Computed values

KScSTe (R3m) was studied in r²SCAN, where its volume equals 27.4 Å3/atom. LiCa2AsO (P4/mmm) was studied in HSE, where its calculated smallest direct gap equals 1.144 eV. Within PET-OMat-S (machine-learned potential), Rh₃Cu₆InSn₂ (C2/m) (applied [010]–[100] shear of +4.5%) is found to have a lowest zone-centre optic mode frequency (negative when imaginary) of 61.99 cm⁻¹. Within vdW-DF-cx, Ge₃TiO₈ (Pmmm) (using the Ge₃SiO₈ cell parameters) is found to have a calculated Eg of 1.56 eV. Within vdW-DF3-opt1, WGeSi (P-62m) is found to have a volume of 15.3 Å3/atom. SiSn (Imm2) (at p = 1 GPa) was studied in r²SCAN, where its volume equals 28.1 Å3/atom. Within PET-OMat-S (machine-learned potential), KHBr₂ (R-3m) (uniaxial [1-100] strain of -1.2%) is found to have a volume of 38.0 Å3/atom. Within LDA, BaSrMg₂ (P4/mmm) is found to have a volume of 35.5 Å3/atom.